DFT results

Compound & Symmetry & Case & Functional & Remark & Result \\
\hline
Zr$_5$NbC$_2$As$_2$ & Amm2 & - & TM & doubtful & near-Fermi-level density of states (DOS, window half-width ≈ 0.2 eV) 0.374 states/eV per atom \\
B2 MgY & - & - & r²SCAN & - & near-Fermi-level density of states (DOS, window half-width ≈ 0.2 eV) 1.133 states/eV per atom; average Fermi velocity 3.420 10⁵ m/s \\
Co$_5$Al & P$\bar{6}$2m & - & LDA & - & near-Fermi-level density of states (DOS, window half-width ≈ 0.2 eV) 1.301 states/eV per atom; spin polarization near the Fermi level -59.14 %; maximum local spin moment 1.328 μ_B \\
NbCo$_4$Ti$_5$ & P4/mmm & at 9 gigapascals & r²SCAN & - & near-Fermi-level density of states (DOS, window half-width ≈ 0.2 eV) 0.668 states/eV per atom; spin polarization near the Fermi level 34.89 %; maximum local spin moment 1.280 μ_B \\
cubic Laves phase NbCo$_2$ & - & -1.2% uniaxial strain parallel to [111] & LDA & - & near-Fermi-level density of states (DOS, window half-width ≈ 0.2 eV) 1.577 states/eV per atom \\
HfZrNi$_2$Si$_4$ & P4mm & at 4 gigapascals & BEEF-vdW & - & near-Fermi-level density of states (DOS, window half-width ≈ 0.2 eV) 0.593 states/eV per atom \\
Ru8Co & I4/mmm & on the lattice of Fe8Co & GAM & - & near-Fermi-level density of states (DOS, window half-width ≈ 0.2 eV) 1.532 states/eV per atom; spin polarization near the Fermi level -12.25 %; maximum local spin moment 1.709 μ_B \\
Ce2FeO4 & I4/mmm & - & r²SCAN & - & near-Fermi-level density of states (DOS, window half-width ≈ 0.2 eV) 1.210 states/eV per atom; spin polarization near the Fermi level 59.62 %; maximum local spin moment 3.284 μ_B \\
Ta$_5$W$_4$Mo & P4/mmm & +3% uniaxial strain parallel to [110] & r²SCAN+SOC & - & near-Fermi-level density of states (DOS, window half-width ≈ 0.2 eV) 0.671 states/eV per atom \\
Hf$_3$SiO & Cmcm & at 4.5 gigapascals & PBEsol & - & near-Fermi-level density of states (DOS, window half-width ≈ 0.2 eV) 0.305 states/eV per atom \\
NiLiAs & F$\bar{4}$3m & - & mBEEF & - & near-Fermi-level density of states (DOS, window half-width ≈ 0.2 eV) 0.533 states/eV per atom; average Fermi velocity 6.897 10⁵ m/s \\
BaTaO$_2$ & C2/m & - & LDA & - & near-Fermi-level density of states (DOS, window half-width ≈ 0.2 eV) 0.877 states/eV per atom; average Fermi velocity 2.812 10⁵ m/s \\
Ni$_3$Au$_3$Sn$_2$ & Pm & biaxially strained by +1.6% in the (001) plane, cell otherwise fixed & vdW-DF-cx & - & near-Fermi-level density of states (DOS, window half-width ≈ 0.2 eV) 0.572 states/eV per atom \\
VPt$_2$Te$_6$ & P$\bar{3}$m1 & - & TPSS & - & near-Fermi-level density of states (DOS, window half-width ≈ 0.2 eV) 0.499 states/eV per atom; spin polarization near the Fermi level 62.03 %; maximum local spin moment 1.860 μ_B \\
LaYFe$_2$CGe$_2$ & Cm & -0.5% uniaxial strain parallel to [100] & r²SCAN & - & near-Fermi-level density of states (DOS, window half-width ≈ 0.2 eV) 0.498 states/eV per atom; strain energy E$_s$ 0.307 meV atom⁻¹; uniaxial normal stress (compression negative) -1.074 GPa \\
Sn$_4$SiC$_5$ & R3m & - & r²SCAN+rVV10 & - & near-Fermi-level density of states (DOS, window half-width ≈ 0.2 eV) 0.178 states/eV per atom \\
Mg$_2$NiGaO$_6$ & R3 & +0.5% (0001) biaxial strain & vdW-DF2 & - & near-Fermi-level density of states (DOS, window half-width ≈ 0.2 eV) 0.550 states/eV per atom; spin polarization near the Fermi level -77.56 %; maximum local spin moment 0.190 μ_B \\
Zr6GeP2 & P-62m & - & r²SCAN+SOC & - & near-Fermi-level density of states (DOS, window half-width ≈ 0.2 eV) 0.286 states/eV per atom \\
Nb$_2$N & P4$_2$/mnm & - & r²SCAN & - & near-Fermi-level density of states (DOS, window half-width ≈ 0.2 eV) 0.703 states/eV per atom \\
Hf$_3$Rh$_4$Ni & P4/mmm & - & WC & doubtful: the average over energy may be far from the value at the Fermi level itself, and can even change the other way & near-Fermi-level density of states (DOS, window half-width ≈ 0.2 eV) 0.416 states/eV per atom \\
TaRh & P4/nmm & - & BLYP & - & near-Fermi-level density of states (DOS, window half-width ≈ 0.2 eV) 0.962 states/eV per atom \\
CoNi$_5$ & P4/mmm & biaxially strained by +1.5% in the (001) plane, cell otherwise fixed & AM05 & - & near-Fermi-level density of states (DOS, window half-width ≈ 0.2 eV) 1.464 states/eV per atom; spin polarization near the Fermi level -76.73 %; maximum local spin moment 1.653 μ_B \\
CaInSn & P6$_3$/mmc & - & PBEsol & - & near-Fermi-level density of states (DOS, window half-width ≈ 0.2 eV) 0.371 states/eV per atom \\
Mn$_2$Al & I4/mmm & +0.5% (110) biaxial strain & PBEsol & - & near-Fermi-level density of states (DOS, window half-width ≈ 0.2 eV) 0.873 states/eV per atom; average Fermi velocity 2.196 10⁵ m/s; strain energy E$_s$ 0.765 meV atom⁻¹; mean biaxial stress (tension positive) 2.187 GPa \\